DFT results

We ran MACE-MPA-0 (machine-learned potential) on Ba2TlPCl2 (P-6m2) ((0001) plane strained biaxially by +4.5%) and found that its E_strain is 20.15 meV per atom and its average in-plane stress (tensile positive) is 1.762 GPa.

When high tridymite (SiO2) (strained +0.75% in shear between [11-20] and [0001]) is calculated with non-SCC DFTB (tight binding), the E_strain is 0.135 meV per atom and the shear stress component is 0.357 GPa.

We ran PET-MAD-S 1.6 (machine-learned potential) on InGaWO6 (P-31c) (-1.5% uniaxial strain along [0001]) and found that its E_strain is 1.190 meV per atom and its uniaxial stress (tension positive) is -2.257 GPa.

When MoRuIrO6 (P3m1) (-3.6% equibiaxial strain in (0001), other strain components zero) is calculated with PET-OMat-S (machine-learned potential), the E_strain is 53.22 meV per atom and the average in-plane stress (tensile positive) is -26.30 GPa.

We ran DFT (r2SCAN) on Cd5MgSe4Te2 (P3m1) (-0.8% [11-20] uniaxial strain) and found that its E_strain is 0.305 meV per atom and its uniaxial stress (tension positive) is -0.335 GPa.

When α-NbO2 (strained +3.6% in shear between [001] and [110]) is calculated with r²SCAN+D3(BJ)-ATM, the E_strain is 4.334 meV per atom and the shear stress component is 3.305 GPa.

When PbMoF6 (P312) (+3% [0001] uniaxial strain) is calculated with CHGNet 0.3.0 (machine-learned potential), the E_strain is 1.023 meV per atom and the uniaxial stress (tension positive) is 0.608 GPa.

We ran rev-vdW-DF2 on ZnCN2 (R-3m) (+2% [1-100] uniaxial strain, lateral dimensions fixed) and found that its E_strain is 1.880 meV per atom and its uniaxial stress (tension positive) is 2.863 GPa.

When ZrHfSe2Te2 (P2/m) (-1.5% [100] uniaxial strain) is calculated with DFT (LDA), the E_strain is 0.977 meV per atom and the uniaxial stress (tension positive) is -0.834 GPa.

We ran SevenNet-0 (machine-learned potential) on Ba2HfOS3 (Immm) ((001) plane strained biaxially by +1%) and found that its E_strain is 2.568 meV per atom and its average in-plane stress (tensile positive) is 1.637 GPa.

When ZrVN2 (P3m1) ((0001) plane strained biaxially by -1%) is calculated with MACE-MPA-0 (machine-learned potential), the E_strain is 2.330 meV per atom and the average in-plane stress (tensile positive) is -3.586 GPa.

We ran SevenNet-l3i5 (machine-learned potential) on HfN (P-62m) ((0001) plane strained biaxially by -1.5%) and found that its E_strain is 9.155 meV per atom and its average in-plane stress (tensile positive) is -7.741 GPa.

We ran MACE-MPA-0 (machine-learned potential) on gamma-Ni2SiO4 ((001) plane strained biaxially by +1%) and found that its E_strain is 2.388 meV per atom and its average in-plane stress (tensile positive) is 3.886 GPa.

When RuCoNi2Si8 (R-3m) (-1% [1-100] uniaxial strain) is calculated with MACE-MPA-0 (machine-learned potential), the E_strain is 0.409 meV per atom and the uniaxial stress (tension positive) is -0.953 GPa.

We ran DFT-PBEsol on Na6AsPS8 (Pm) (+2% [001] uniaxial strain, lateral dimensions fixed) and found that its E_strain is 0.649 meV per atom and its uniaxial stress (tension positive) is 0.647 GPa.

When PtNi4Al5 (P4/m) (-2% biaxial strain in the (001) plane) is calculated with SevenNet-l3i5 (machine-learned potential), the E_strain is 1.355 meV per atom and the average in-plane stress (tensile positive) is -0.713 GPa.

When Ag2GeS3 (Cmc2_1) ((100) plane strained biaxially by +2.4%) is calculated with SevenNet-l3i5 (machine-learned potential), the E_strain is 4.394 meV per atom and the average in-plane stress (tensile positive) is 1.287 GPa.

When Y6AsBi3Sb2 (C2) (+1.5% [100] uniaxial strain) is calculated with PET-OMAD-S (machine-learned potential), the E_strain is 1.332 meV per atom and the uniaxial stress (tension positive) is 1.003 GPa.

When La2Ir3NiP4 (P-4m2) (strained +1.2% in shear between [110] and [001]) is calculated with CHGNet 0.3.0 (machine-learned potential), the E_strain is -0.069 meV per atom and the shear stress component is 0.212 GPa.

We ran PET-MAD-S 1.6 (machine-learned potential) on SrTaNO2 (Pmc2_1) (-1% [010] uniaxial strain) and found that its E_strain is 0.997 meV per atom and its uniaxial stress (tension positive) is -2.285 GPa.

When TiMoCo6 (P-6m2) ((0001) plane strained biaxially by -2%) is calculated with SevenNet-l3i5 (machine-learned potential), the E_strain is 11.04 meV per atom and the average in-plane stress (tensile positive) is -7.916 GPa.

When Y4Hf3 (I4/mmm) ((001) plane strained biaxially by +1%) is calculated with DFT (r2SCAN), the E_strain is 1.262 meV per atom and the average in-plane stress (tensile positive) is 0.647 GPa.

When SrSbS4 (P-1) ((001) plane strained biaxially by -1.5%) is calculated with MACE-MPA-0 (machine-learned potential), the E_strain is 1.097 meV per atom and the average in-plane stress (tensile positive) is -0.447 GPa.

We ran MACE-MPA-0 (machine-learned potential) on ZrIrGa5 (P4/mmm) (-1% biaxial strain in the (001) plane) and found that its E_strain is 1.829 meV per atom and its average in-plane stress (tensile positive) is -1.698 GPa.